The etch step F2(g) → F (on the site's own Si and its neighbour Si) + F (on the site's own Si), with the surface's Si-Si parted (the first reaction of F2 near the Si-Si back bond of (*Si)(*SiF)SiF2; once the site has reacted with 1 F2) on Si(110) surface with each topmost Si atom bonded to one F atom (lateral cell size: 1.25 nm²) was studied in transition-state theory on RPBE//r2SCAN+rVV10 (remark: r2SCAN+rVV10 missed its lab check on barriers; another bond may react more easily), where its base-10 logarithm of the reaction rate in s⁻¹ per unoccupied site, starting from the gaseous reactant at 1 Torr and 25 °C equals -0.2, its base-10 logarithm of the reaction rate in s⁻¹ per unoccupied site, starting from the gaseous reactant at 1 Torr and 250 °C equals 1.4 and its base-10 logarithm of the reaction rate in s⁻¹ per unoccupied site, starting from the gaseous reactant at 1 Torr and 600 °C equals 2.4.

Within transition-state theory on HSE06-D3(BJ)//r2SCAN+rVV10 with a CCSD(T) cluster correction, the reaction O-GeCl3* + NH3 → O-GeCl2(NH2)* + HCl (co-reactant's ligand exchange; following O-H* + GeCl4 → O-GeCl3* + HCl; the grafted Ge is bonded to one O of the surface) on α-cristobalite SiO2(101) with 4.9 single silanols per nm² (1.63 nm² cell) (remark: r2SCAN+rVV10 missed its lab check on barriers; the products lie above the transition state) is found to have a base-10 logarithm of the forward reaction rate (s⁻¹ per vacant site) for the gaseous reactant at 1 Torr and 100 °C of 0.8, a base-10 logarithm of the forward reaction rate (s⁻¹ per vacant site) for the gaseous reactant at 1 Torr and 200 °C of 0.9, a base-10 logarithm of the forward reaction rate (s⁻¹ per vacant site) for the gaseous reactant at 1 Torr and 300 °C of 0.9, a base-10 logarithm of the forward reaction rate (s⁻¹ per vacant site) for the gaseous reactant at 1 Torr and 400 °C of 0.9, a base-10 log of the elementary-step rate constant, in s⁻¹, from the adsorbed initial state at 100 °C of 3.8 and a base-10 log of the elementary-step rate constant, in s⁻¹, from the adsorbed initial state at 200 °C of 5.6.

Within transition-state theory on RPBE//r2SCAN+rVV10, the etch step (*Ge)GeHCl2 + H2O(g) → *GeH + GeHCl2(OH)(g) (H2O breaking the last Ge-Ge back bond) on Ge(111) surface with each topmost Ge atom bonded to one H atom (lateral cell size: 1.25 nm²) (remark: r2SCAN+rVV10 missed its lab check on barriers) is found to have a base-10 logarithm of the reaction rate in s⁻¹ per unoccupied site, starting from the gaseous reactant at 1 Torr and 25 °C of -27.2, a base-10 logarithm of the reaction rate in s⁻¹ per unoccupied site, starting from the gaseous reactant at 1 Torr and 250 °C of -14.7 and a base-10 logarithm of the reaction rate in s⁻¹ per unoccupied site, starting from the gaseous reactant at 1 Torr and 600 °C of -7.9.

The etch step (*N)2(*NH)SiH + H2O(g) → (*N)2SiH(OH)···*NH2 (H2O adding across the Si-N back bond (to *NH)) on β-Si3N4(0001) with 6.0 NH and 6.0 Si-H per nm² (lateral cell size: 1.50 nm²) was studied in transition-state theory on HSE06-D3(BJ)//r2SCAN+rVV10 with a CCSD(T) cluster correction (remark: r2SCAN+rVV10 missed its lab check on barriers), where its base-10 logarithm of the reaction rate in s⁻¹ per unoccupied site, starting from the gaseous reactant at 1 Torr and 25 °C equals -21.1, its base-10 logarithm of the reaction rate in s⁻¹ per unoccupied site, starting from the gaseous reactant at 1 Torr and 250 °C equals -11.4, its base-10 logarithm of the reaction rate in s⁻¹ per unoccupied site, starting from the gaseous reactant at 1 Torr and 600 °C equals -6.1, its log base 10 of the per-second reaction rate constant of the adsorbed species at 25 °C equals -16.1, its log base 10 of the per-second reaction rate constant of the adsorbed species at 250 °C equals -4.2 and its log base 10 of the per-second reaction rate constant of the adsorbed species at 600 °C equals 2.0.

The etch step (*Ge)2GeCl2 + HCl(g) → (*Ge)GeCl3 + *GeH (HCl breaking the Ge-Ge back bond; once the site has reacted with 1 HCl) on Cl-terminated Si0.5Ge0.5(100)-(2×1) with one Cl per dimer atom (target Ge starting with two Ge–Cl bonds (2.17, 2.18 Å) and two Ge–Ge bonds (2.45, 2.46 Å), 2.46 Å bond severed, in-plane cell area 1.22 nm²) was studied in transition-state theory on HSE06-D3(BJ)//r2SCAN+rVV10 with a ωB97M-V cluster correction (remark: r2SCAN+rVV10 missed its lab check on barriers; includes the strain of a crowded layer; one random arrangement of the alloy), where its base-10 logarithm of the reaction rate in s⁻¹ per unoccupied site, starting from the gaseous reactant at 1 Torr and 25 °C equals -28.6, its base-10 logarithm of the reaction rate in s⁻¹ per unoccupied site, starting from the gaseous reactant at 1 Torr and 250 °C equals -15.2, its base-10 logarithm of the reaction rate in s⁻¹ per unoccupied site, starting from the gaseous reactant at 1 Torr and 600 °C equals -7.9, its log base 10 of the per-second reaction rate constant of the adsorbed species at 25 °C equals -22.7 and its log base 10 of the per-second reaction rate constant of the adsorbed species at 250 °C equals -8.2.